DFT results

compound; space group; functional; Δn; optical index n; expt.
Be3 O4 Sr1; #190; r2SCAN, of the electrons alone, at long wavelengths; 0.015; 1.726; -
potassium azide; #12; r2SCAN, of the electrons alone, at long wavelengths; 0.404; 1.584; KN3 (I4/mcm): size of the birefringence 0.14 (at 589 nm, approximate value)